Simulation summary

Compound	Space group	Case	Theory	Remark	Result
ordered Mg₀.₅Zn₀.₅Se₀.₂₅S₀.₇₅	C2	-	PET-OMat-S (machine-learned potential)	-	ΔH_mix relative to MgZnSe₂ (I-42d) and MgZnS₂ (I-42d) 4.814 meV atom⁻¹
Mo₃As₂P	R32	-	PBEsol	-	compression modulus 213 GPa
Nb2B	R-3m	-	PBEsol	without LO-TO splitting	maximum zone-center phonon frequency (no LO-TO splitting) 880 cm^-1
GeSi₅C₆	C222	on the lattice of SnSi5C6	RS-DDH	-	calculated minimum direct energy gap 2.367 eV
ScCuMnGe2	I-4m2	-	HSE06	-	electronic density of states near the Fermi level (within about 0.2 eV) 0.315 states/eV per atom; spin polarisation near the Fermi level -42.13 %; highest spin moment of any atom 3.979 Bohr magnetons
NaBi2TaO6	R3	+3% biaxial strain in the (10-10) plane	r2SCAN	-	energy relative to the unstrained structure 5.335 meV atom⁻¹; mean in-plane stress (negative in compression) 1.885 GPa
LiMnCl₆	C2/m	on the lattice of LiTcCl6	HISS	-	highest spin moment of any atom 3.415 Bohr magnetons
ordered CdSe₀.₄Te₀.₆	R3m	-	r2SCAN	-	ΔHf -0.63 eV atom⁻¹
BeHg4SSe4	R3m	-	r2SCAN	-	ΔHf -0.31 eV atom⁻¹
In₆P₄SbAs	Cm	+3% biaxial strain in the (010) plane	PBEsol	-	energy relative to the unstrained structure 16.85 meV atom⁻¹; mean in-plane stress (negative in compression) 3.190 GPa
Zn₆S₃Te₂Se	C2	-	PBEsol	doubtful	ε(0) 10.5
NbRhAl2	P4/mmm	-	MACE-MPA-0 (machine-learned potential)	-	ΔHf -0.69 eV atom⁻¹